First-principles data

compound; symmetry; case; method; remark; result
Ca2Pd2Bi; -; thin (100)-oriented layer, about 8 Å thick (on the ordered crystal's own axes), with Mg for the outermost Ca; HSE; doubtful; WF 3.63 eV
YZn2Al2; No. 139; In_Al defect, 10% In; GGA-PBEsol; -; density of electronic states g(E) within roughly 0.4 eV on either side of the Fermi level 0.276 states/eV per atom
La5CoAu2; Pbam; (010) surface, 18.6 Å film; GGA-PBEsol; -; density of electronic states g(E) within roughly 0.2 eV on either side of the Fermi level 1.047 states/eV per atom
Zr3S2Se3Te; No. 8; nanosheet, 1 layer; r2SCAN+D3(BJ); -; VBM depth below vacuum 5.44 eV
M-terbium tantalate(0 1 0) surface; -; 10.9 Å film; GGA-PBEsol; -; net magnetic moment μ 1.00 μB/atom
Ba2MgAl2As4; P-1; Na substituting for Mg, 1 in 4; vdW-DF2; -; "calculated largest energy gap near the Fermi level 0.321 eV; calculated HOMO-LUMO energy gap ΔEHL 0.000 eV"
CrCuAl2; No. 123; Mn_Cr defect, 1 in 8; GGA-PBEsol; doubtful; total magnetization of the cell 10.73 μB
CoPTe; P21/c; (010) surface, 5.8 Å film; DFT-LDA; doubtful: it includes the strain energy of another functional's geometry; surface energy per unit area 1.32 J/m2
NaLiZnTe2(11-20) surface; No. 156; 11.0 Å film; MS-B86bl; -; calculated bandgap energy 1.95 eV
Cs2ZnSnSe4; No. 121; -; GAM; -; enthalpy of formation -0.73 eV atom⁻¹
Sc10Ge4N3; No. 139; C_N defect (site 1 of 2), 1 in 6; r²SCAN; -; substitution energy 2.09 eV
CaNi4Si2; No. 140; -; PET-OMat-S (machine-learned potential); -; "VRH shear modulus G 37.89 GPa; VRH Young's modulus 104.5 GPa; elastic stiffness coefficient c11 226.7 GPa; elastic stiffness coefficient c12 84.00 GPa; elastic stiffness coefficient c13 100.5 GPa; elastic stiffness coefficient c33 284.8 GPa"
CaPt3PdB; No. 191; -; GGA-PBEsol; -; enthalpy of formation -0.65 eV atom⁻¹
La2Pd2Au3; C2/m; neutral Pd vacancy, 28-atom cell; r²SCAN; -; density of electronic states g(E) within roughly 0.4 eV on either side of the Fermi level 0.483 states/eV per atom
AgCu2Al5; Cm; neutral Cu vacancy (next to 2 Ag, 5 Al and 5 Cu), 24-atom cell, from the pure elements; r²SCAN; -; energy of formation 0.75 eV
MgCd3SeTe3; No. 160; neutral V_Se defect, 32-atom cell, from the pure elements; GGA-PBEsol; -; energy of formation 3.31 eV